{"formula": "WNbCN", "sg": "R3m", "xc": "PET-OMAD-S (machine-learned potential)", "volume [Å3/atom]": 10.6}
{"formula": "Si3C", "sg": "R3m", "xc": "GFN1-xTB (tight binding)", "volume [Å3/atom]": 16.3}